Calculated properties

According to LAK on r²SCAN geometries, an O atom (bonded to 1 In and 3 Zn; 3.48 Å from the defect) at an O vacancy holding two H (charge +2; as one H on metal and a hydroxyl; the missing O was bonded to 1 Ga and 2 Zn; nearest metals Ga at 2.1 Å, Zn at 2.2 Å, Zn at 2.5 Å, Zn at 3.3 Å and Ga at 3.9 Å) in amorphous InGaZnO4 of low density (5.53 g/cm³) (remark: such values missed their lab check; a learned potential made the glass) has a ¹⁷O quadrupole coupling constant (C_Q) of 1.52 MHz.
According to HSE06 on r²SCAN geometries, an O atom (bonded to 2 Ga and 1 Zn; 3.16 Å from the defect) at interstitial H (charge -1; as H on metal; nearest metals Ga at 1.6 Å, Zn at 2.6 Å, Zn at 2.9 Å, Zn at 3.0 Å and Zn at 3.0 Å) in amorphous In-Ga-Zn oxide (In:Ga:Zn = 1:1:4) (remark: such values missed their lab check; a learned potential made the glass; usually not the lowest form at this charge) has a ¹⁷O quadrupole coupling constant (C_Q) of 5.87 MHz.
At the r2SCAN meta-GGA level, an O atom (bonded to 2 In and 2 Ga; 3.09 Å from the defect) at an O vacancy holding one H (charge -1; as H on metal; the missing O was bonded to 2 Ga and 1 Zn; nearest metals In at 1.8 Å, Zn at 2.1 Å, Ga at 2.7 Å, In at 3.0 Å and Ga at 3.1 Å) in amorphous In-Ga-Zn oxide (In:Ga:Zn = 1:1:2) (remark: such values missed their lab check; a learned potential made the glass; it may ionize in a larger cell; metals trap two of the electrons, and in HSE06 such forms are almost never as stable as charge +1) shows a ¹⁷O quadrupole coupling constant (C_Q) of 1.67 MHz and a quadrupolar asymmetry of 0.62.
At the r2SCAN meta-GGA level, an O atom (bonded to 2 In, 1 Ga and 1 Zn; 3.24 Å from the defect) at an O vacancy holding one H (charge +1; as H on metal; the missing O was bonded to 1 In, 1 Ga and 2 Zn; nearest metals Zn at 1.9 Å, Zn at 2.0 Å, Ga at 2.9 Å, Ga at 3.0 Å and In at 3.7 Å) in non-crystalline In–Ga–Zn oxide with [In]:[Ga]:[Zn] = 4:2:3 (remark: such values missed their lab check; a learned potential made the glass; includes a lasting rearrangement of the glass) shows a ¹⁷O quadrupole coupling constant (C_Q) of -3.19 MHz and a quadrupolar asymmetry of 0.56.
According to LAK on r²SCAN geometries, an O atom (bonded to 2 In and 1 Zn; 2.43 Å from the defect) at an O vacancy holding one H (charge -1; as H on metal; the missing O was bonded to 2 In, 1 Ga and 1 Zn; nearest metals In at 2.0 Å, Zn at 2.0 Å, Ga at 2.5 Å, In at 2.6 Å and Zn at 3.1 Å) in amorphous In-Ga-Zn oxide (In:Ga:Zn = 1:3:6) (remark: such values missed their lab check; a learned potential made the glass; the structure isn't a minimum in HSE06; metals trap two of the electrons, and in HSE06 such forms are almost never as stable as charge +1; includes a lasting rearrangement of the glass) has a ¹⁷O quadrupole coupling constant (C_Q) of 3.10 MHz.
At the LAK on r²SCAN geometries level, an O atom (bonded to 1 Ga and 2 Zn; 2.97 Å from the defect) at an O vacancy (charge +2; the missing O was bonded to 2 In and 1 Zn; nearest metals In at 2.6 Å, In at 2.6 Å, Zn at 2.9 Å, Ga at 3.1 Å and In at 3.5 Å) in amorphous In-Ga-Zn oxide (In:Ga:Zn = 3:1:1) (remark: such values missed their lab check; a learned potential made the glass; includes a lasting rearrangement of the glass; the sign means little, as η is near 1) shows a ¹⁷O quadrupole coupling constant (C_Q) of -4.12 MHz.
At the r2SCAN meta-GGA level, an O atom (bonded to 3 In and 1 Ga; 3.68 Å from the defect) at an O vacancy (charge 0; the missing O was bonded to 1 In and 2 Ga; nearest metals Ga at 1.4 Å, In at 1.9 Å, Ga at 2.0 Å, In at 3.5 Å and In at 3.6 Å) in non-crystalline In–Ga–Zn oxide with [In]:[Ga]:[Zn] = 4:1:1 (remark: such values missed their lab check; a learned potential made the glass) shows a ¹⁷O quadrupole coupling constant (C_Q) of -1.54 MHz and a quadrupolar asymmetry of 0.37.
According to LAK on r²SCAN geometries, an O atom (bonded to 2 In and 1 Ga; 2.92 Å from the defect) at interstitial H (charge -1; as H on metal; nearest metals In at 1.8 Å, Ga at 2.3 Å, Ga at 2.9 Å, In at 3.0 Å and Ga at 3.2 Å) in amorphous In-Ga mixed oxide with a molar In-to-Ga ratio of 1:1 (remark: such values missed their lab check; a learned potential made the glass; usually not the lowest form at this charge) has a ¹⁷O quadrupole coupling constant (C_Q) of 4.47 MHz.
At the HSE06 on r²SCAN geometries level, an O atom (bonded to 3 In; 3.05 Å from the defect) at interstitial H (charge +1; as a hydroxyl; nearest metals Ga at 2.5 Å, In at 2.6 Å, In at 2.6 Å, Zn at 2.8 Å and In at 2.9 Å) in non-crystalline In–Ga–Zn oxide with [In]:[Ga]:[Zn] = 2:1:1 (remark: such values missed their lab check; a learned potential made the glass; the sign means little, as η is near 1) shows a ¹⁷O quadrupole coupling constant (C_Q) of 3.94 MHz.
At the r2SCAN meta-GGA level, an O atom (bonded to 3 Ga; 3.90 Å from the defect) at an O vacancy (charge +2; the missing O was bonded to 1 In and 2 Ga; nearest metals In at 2.2 Å, Ga at 2.2 Å, Ga at 2.3 Å, In at 3.4 Å and Zn at 3.4 Å) in non-crystalline In–Ga–Zn oxide with [In]:[Ga]:[Zn] = 2:3:1 (remark: such values missed their lab check; a learned potential made the glass) shows a ¹⁷O quadrupole coupling constant (C_Q) of 5.41 MHz and a quadrupolar asymmetry of 0.36.
According to LAK on r²SCAN geometries, an O atom (bonded to 3 Ga; 3.12 Å from the defect) at an O vacancy holding one H (charge +1; as H on metal; the missing O was bonded to 3 Ga; nearest metals Ga at 1.8 Å, Ga at 2.0 Å, Ga at 2.9 Å, Ga at 3.0 Å and Ga at 3.4 Å) in a-Ga2O3 (remark: such values missed their lab check; a learned potential made the glass) has a ¹⁷O quadrupole coupling constant (C_Q) of 5.92 MHz.
According to r2SCAN meta-GGA, an O atom (bonded to 2 In and 1 Ga; 3.38 Å from the defect) at interstitial H (charge -1; as a hydroxyl; nearest metals In at 2.5 Å, In at 2.8 Å, In at 2.8 Å, Ga at 2.8 Å and Zn at 2.9 Å) in non-crystalline In–Ga–Zn oxide with [In]:[Ga]:[Zn] = 10:1:1 (remark: such values missed their lab check; a learned potential made the glass; it may ionize in a larger cell; metals trap two of the electrons, and in HSE06 such forms are almost never as stable as charge +1; includes a lasting rearrangement of the glass) has a ¹⁷O quadrupole coupling constant (C_Q) of 4.88 MHz and a quadrupolar asymmetry of 0.26.
According to r2SCAN meta-GGA, an O atom (bonded to 3 In; 2.71 Å from the defect) at an O vacancy holding two H (charge 0; as two H on metals; the missing O was bonded to 2 In and 2 Ga; nearest metals Ga at 2.1 Å, In at 2.1 Å, Ga at 2.2 Å, In at 2.5 Å and Ga at 3.3 Å) in amorphous In-Ga mixed oxide with a molar In-to-Ga ratio of 3:1 (remark: such values missed their lab check; a learned potential made the glass) has a ¹⁷O quadrupole coupling constant (C_Q) of -4.22 MHz and a quadrupolar asymmetry of 0.82.
At the HSE06 on r²SCAN geometries level, an O atom (bonded to 3 Ga; 2.65 Å from the defect) at an O vacancy holding two H (charge 0; as two H on metals; the missing O was bonded to 3 Ga; nearest metals Ga at 2.0 Å, Ga at 2.0 Å, Ga at 2.5 Å, Ga at 3.2 Å and Ga at 3.6 Å) in amorphous In-Ga oxide (In:Ga = 1:5) (remark: such values missed their lab check; a learned potential made the glass) shows a ¹⁷O quadrupole coupling constant (C_Q) of 5.77 MHz.
According to r2SCAN meta-GGA, an O atom (neighbours Ga at 1.84 Å (which has 3 O), Ga at 1.86 Å (4 O), Zn at 1.87 Å (4 O); 2.96 Å from the defect) at an O vacancy (charge 0; the missing O was bonded to 3 Ga; nearest metals Ga at 1.5 Å, Ga at 1.6 Å, Ga at 2.2 Å, Ga at 3.4 Å and Ga at 3.7 Å) in amorphous Ga-Zn mixed oxide with a molar Ga-to-Zn ratio of 5:1 (remark: such values missed their lab check; a learned potential made the glass) has a ¹⁷O quadrupole coupling constant (C_Q) of 5.24 MHz and a quadrupolar asymmetry of 0.46.
At the r²SCAN with semicore states level, an O atom (bonded to 2 In and 2 Zn at 2.02 to 2.19 Å) in non-crystalline In–Ga–Zn oxide with [In]:[Ga]:[Zn] = 5:1:6 (pristine, quenched model 1) (remark: such values missed their lab check; a learned potential made the glass) shows a ¹⁷O quadrupole coupling constant (C_Q) of 2.37 MHz.
At the r²SCAN with semicore states level, an O atom (bonded to 1 Ga and 3 Zn at 1.84 to 2.04 Å) in non-crystalline In–Ga–Zn oxide with [In]:[Ga]:[Zn] = 2:1:2 (pristine, quenched model 3) (remark: such values missed their lab check; a learned potential made the glass; the sign means little, as η is near 1) shows a ¹⁷O quadrupole coupling constant (C_Q) of 2.16 MHz.
At the r2SCAN meta-GGA level, an O atom (bonded to 2 In, 1 Ga and 1 Zn at 1.91 to 2.37 Å) in non-crystalline In–Ga–Zn oxide with [In]:[Ga]:[Zn] = 2:2:1 (pristine, quenched model 2) (remark: such values missed their lab check; a learned potential made the glass) shows a ¹⁷O quadrupole coupling constant (C_Q) of 2.71 MHz and a quadrupolar asymmetry of 0.66.
According to r2SCAN meta-GGA, an O atom (bonded to 2 In and 2 Zn; 3.01 Å from the defect) at an O vacancy holding two H (charge +2; as one H on metal and a hydroxyl; the missing O was bonded to 2 In and 2 Zn; nearest metals Zn at 1.9 Å, In at 2.0 Å, In at 2.3 Å, Zn at 3.0 Å and Zn at 3.5 Å) in amorphous In-Zn mixed oxide with a molar In-to-Zn ratio of 1:2 (remark: such values missed their lab check; a learned potential made the glass) has a ¹⁷O quadrupole coupling constant (C_Q) of 2.65 MHz and a quadrupolar asymmetry of 0.78.